First-principles data

PET-MAD-S 1.6 (machine-learned potential) run on Si5Ge2CSn2 (space group Imm2) (remark: doubtful: the cell and its end members may not have kept one structure) finished: mixing enthalpy with respect to Imm2 Si₅Ge₃Sn₂ and Imm2 Si₅C₃Sn₂ = 0.638 meV atom⁻¹